DFT results

La2S2Se (R-3m) by rev-vdW-DF2 => density 4.601 g/cm3, average nearest-neighbor distance ⟨dNN⟩ 2.849 Å, unit-cell edge length a 4.366 Å, unit-cell edge length c 27.61 Å, ⟨d⟩ from the La site to its 6 NNs 2.974 Å
AuS (P21/c) by DFT (r2SCAN) => density 9.129 g/cm3, average nearest-neighbor distance ⟨dNN⟩ 2.331 Å, unit-cell edge length a 6.444 Å, unit-cell parameter b 4.359 Å, unit-cell edge length c 6.487 Å, ∠(a, c) of the conventional cell 113.9 degrees
Pd4Cu3Ga (Pmmm) by DFT (PBEsol) => density 10.78 g/cm3, average nearest-neighbor distance ⟨dNN⟩ 2.575 Å
ordered GaP0.5As0.5 (P3m1) by DFT (r2SCAN) => density 4.747 g/cm3, average nearest-neighbor distance ⟨dNN⟩ 2.392 Å, unit-cell edge length a 3.917 Å, unit-cell edge length c 12.92 Å, ⟨d⟩ from the Ga site to its 4 NNs 2.407 Å
Bi6O8Se (R-3) by DFT (r2SCAN) => density 8.320 g/cm3, average nearest-neighbor distance ⟨dNN⟩ 2.196 Å, unit-cell edge length a 6.888 Å, unit-cell edge length c 21.29 Å, ⟨d⟩ from the Se site to its 12 NNs 3.275 Å
Ag4Cd2Sn2SOTe6 (Cm) by DFT (r2SCAN) => density 5.951 g/cm3, average nearest-neighbor distance ⟨dNN⟩ 2.507 Å, unit-cell edge length a 12.44 Å, unit-cell parameter b 8.862 Å, unit-cell edge length c 8.643 Å, ∠(a, c) of the conventional cell 90.87 degrees
AlIrBaO6 (P-31m) by DFT (r2SCAN) => density 5.847 g/cm3, average nearest-neighbor distance ⟨dNN⟩ 1.987 Å, unit-cell edge length a 5.352 Å, unit-cell edge length c 10.36 Å
Al3CuAs2Te2 (P-4m2) by DFT (r2SCAN) => density 4.557 g/cm3, average nearest-neighbor distance ⟨dNN⟩ 2.506 Å, unit-cell edge length a 4.120 Å, unit-cell edge length c 11.79 Å, ⟨d⟩ from the Te site to its 4 NNs 2.589 Å
MgK2Br2Cl2 (I4/mmm) by hybrid DFT (HSE06) => density 2.681 g/cm3, average nearest-neighbor distance ⟨dNN⟩ 2.786 Å, unit-cell edge length a 4.980 Å, unit-cell edge length c 16.64 Å, ⟨d⟩ from the K site to its 9 NNs 3.452 Å
HfAgScSe4 (Imma) by DFT (r2SCAN) => density 6.132 g/cm3, average nearest-neighbor distance ⟨dNN⟩ 2.624 Å, unit-cell edge length a 7.864 Å, unit-cell parameter b 7.949 Å, unit-cell edge length c 11.21 Å, ⟨d⟩ from the Hf site to its 6 NNs 2.678 Å
Mo5Ta2 (C2/m) by DFT (r2SCAN) => density 12.31 g/cm3, average nearest-neighbor distance ⟨dNN⟩ 2.736 Å, unit-cell edge length a 10.11 Å, unit-cell parameter b 3.188 Å, unit-cell edge length c 7.121 Å, ∠(a, c) of the conventional cell 98.05 degrees
CdScCsF6 (P312) by DFT (r2SCAN) => density 3.648 g/cm3, average nearest-neighbor distance ⟨dNN⟩ 2.166 Å, unit-cell edge length a 5.837 Å, unit-cell edge length c 6.236 Å, ⟨d⟩ from the Cd site to its 6 NNs 2.245 Å